Simulation summary

| Crystal | Symmetry | Case | Functional | Result |
|---|---|---|---|---|
| LiIrPb2O6 | R3 | - | GGA-PBEsol | C33 58.27 GPa; C44 29.32 GPa; ν_VRH 0.288; longitudinal acoustic velocity (polycrystalline average) 3.357 km s⁻¹; transverse sound velocity v_t of the polycrystalline aggregate 1.833 km s⁻¹; Θ_D (elastic) 262.2 K |
| TaNb2W4Cr | R-3m | - | r²SCAN | C33 389.4 GPa; C44 116.3 GPa; ν_VRH 0.328; longitudinal acoustic velocity (polycrystalline average) 5.101 km s⁻¹; transverse sound velocity v_t of the polycrystalline aggregate 2.583 km s⁻¹; Θ_D (elastic) 341.6 K |
| Sc4AgNi2Mg | R-3m | - | r²SCAN | C33 117.1 GPa; C44 23.80 GPa; ν_VRH 0.366; longitudinal acoustic velocity (polycrystalline average) 4.987 km s⁻¹; transverse sound velocity v_t of the polycrystalline aggregate 2.294 km s⁻¹; Θ_D (elastic) 292.2 K |
| Ba2SrTlO | P4/mmm | - | HSE06 | C33 64.32 GPa; C44 27.48 GPa; ν_VRH 0.239; longitudinal acoustic velocity (polycrystalline average) 3.178 km s⁻¹; transverse sound velocity v_t of the polycrystalline aggregate 1.862 km s⁻¹; Θ_D (elastic) 194.0 K |
| Zr2Si | P4/nmm | - | r²SCAN | C33 284.5 GPa; C44 76.21 GPa; ν_VRH 0.275; longitudinal acoustic velocity (polycrystalline average) 5.934 km s⁻¹; transverse sound velocity v_t of the polycrystalline aggregate 3.305 km s⁻¹; Θ_D (elastic) 406.2 K |
| RbPbBi | P63mc | - | GGA-PBEsol | C33 25.42 GPa; C44 11.41 GPa; ν_VRH 0.284; longitudinal acoustic velocity (polycrystalline average) 2.164 km s⁻¹; transverse sound velocity v_t of the polycrystalline aggregate 1.189 km s⁻¹; Θ_D (elastic) 114.1 K |
| V2MoCrN4 | P-6m2 | - | r²SCAN | C33 835.7 GPa; C44 242.1 GPa; ν_VRH 0.221; longitudinal acoustic velocity (polycrystalline average) 9.704 km s⁻¹; transverse sound velocity v_t of the polycrystalline aggregate 5.806 km s⁻¹; Θ_D (elastic) 926.2 K |
| GeAs4S7 | P-3m1 | - | rev-vdW-DF2 | C33 45.68 GPa; C44 23.59 GPa; ν_VRH 0.223 |
| delafossite AgInO2 | - | - | r²SCAN | C33 322.6 GPa; C44 8.57 GPa; ν_VRH 0.389 |
| Co4ZnIn3 | P4/mmm | - | HISS | C33 280.5 GPa; C44 112.3 GPa; ν_VRH 0.254; longitudinal acoustic velocity (polycrystalline average) 5.509 km s⁻¹; transverse sound velocity v_t of the polycrystalline aggregate 3.165 km s⁻¹; Θ_D (elastic) 438.8 K |
| ordered MgS0.25Se0.5Te0.25 | I-42m | - | GGA-PBEsol | C33 56.74 GPa; C44 22.03 GPa; ν_VRH 0.359; longitudinal acoustic velocity (polycrystalline average) 4.548 km s⁻¹; transverse sound velocity v_t of the polycrystalline aggregate 2.132 km s⁻¹; Θ_D (elastic) 238.9 K |
| Mo4AgGeC2 | P-6m2 | - | GGA-PBEsol | C33 309.5 GPa; C44 74.58 GPa; ν_VRH 0.325; longitudinal acoustic velocity (polycrystalline average) 5.953 km s⁻¹; transverse sound velocity v_t of the polycrystalline aggregate 3.030 km s⁻¹; Θ_D (elastic) 425.7 K |
| AmBi | R-3m | - | r²SCAN | C33 51.21 GPa; C44 34.37 GPa; largest normal-mode wavenumber at the simulation cell's Brillouin-zone center 102.3 1/cm; largest local spin magnetic moment μ_spin 6.494 μB; ν_VRH 0.321; longitudinal acoustic velocity (polycrystalline average) 2.452 km s⁻¹ |
| K2GeBr6 | I4/m | lattice fixed to that of K2GeCl6 | GGA-PBEsol | C33 55.75 GPa; C44 9.74 GPa; ν_VRH 0.394 |
| ScAsO3 | R3m | - | PBEsol0+SOC | C33 101.6 GPa; C44 26.58 GPa; ν_VRH 0.341; longitudinal acoustic velocity (polycrystalline average) 6.064 km s⁻¹; transverse sound velocity v_t of the polycrystalline aggregate 2.977 km s⁻¹; Θ_D (elastic) 411.8 K |
| BaBiPO6 | P312 | - | GGA-PBEsol | C33 121.0 GPa; C44 35.45 GPa; ν_VRH 0.320; longitudinal acoustic velocity (polycrystalline average) 5.082 km s⁻¹; transverse sound velocity v_t of the polycrystalline aggregate 2.615 km s⁻¹; Θ_D (elastic) 357.3 K |
| ordered Rb0.5K0.5BaSb | P-6m2 | - | GGA-PBEsol | C33 44.18 GPa; C44 16.93 GPa; ν_VRH 0.245; longitudinal acoustic velocity (polycrystalline average) 3.078 km s⁻¹; transverse sound velocity v_t of the polycrystalline aggregate 1.789 km s⁻¹; Θ_D (elastic) 175.8 K |
| ZrPd2Sb | P63/mmc | - | r²SCAN | C33 190.1 GPa; C44 44.09 GPa; ν_VRH 0.373; longitudinal acoustic velocity (polycrystalline average) 4.642 km s⁻¹; transverse sound velocity v_t of the polycrystalline aggregate 2.091 km s⁻¹; Θ_D (elastic) 264.6 K |
| ordered Mo0.5W0.5Al5 | P312 | - | r²SCAN | C33 306.7 GPa; C44 117.3 GPa; ν_VRH 0.187; longitudinal acoustic velocity (polycrystalline average) 7.471 km s⁻¹; transverse sound velocity v_t of the polycrystalline aggregate 4.636 km s⁻¹; Θ_D (elastic) 615.4 K |
| LuAsO3 | R3m | - | PBEsol0+SOC | C33 77.25 GPa; C44 23.16 GPa; ν_VRH 0.358; longitudinal acoustic velocity (polycrystalline average) 4.434 km s⁻¹; transverse sound velocity v_t of the polycrystalline aggregate 2.084 km s⁻¹; Θ_D (elastic) 276.3 K |
| Sc4FePd2Zn | R-3m | - | r²SCAN | C33 169.8 GPa; C44 47.82 GPa; ν_VRH 0.317; longitudinal acoustic velocity (polycrystalline average) 5.264 km s⁻¹; transverse sound velocity v_t of the polycrystalline aggregate 2.726 km s⁻¹; Θ_D (elastic) 351.4 K |
| Ti2CrAg | P4/mmm | lattice fixed to that of Zr2CrAg | GGA-PBEsol | C33 42.93 GPa; C44 11.10 GPa; ν_VRH 0.312; longitudinal acoustic velocity (polycrystalline average) 3.433 km s⁻¹; transverse sound velocity v_t of the polycrystalline aggregate 1.794 km s⁻¹; Θ_D (elastic) 228.1 K |
| ordered ZrS0.25Se1.5Te0.25 | P3m1 | - | r²SCAN+D3(BJ) | C33 38.18 GPa; C44 11.00 GPa; ν_VRH 0.221 |
| Sc4ZrZn5 | P4/mmm | - | HSE06 | C33 123.2 GPa; C44 81.45 GPa; ν_VRH 0.241; longitudinal acoustic velocity (polycrystalline average) 5.392 km s⁻¹; transverse sound velocity v_t of the polycrystalline aggregate 3.150 km s⁻¹; Θ_D (elastic) 391.3 K |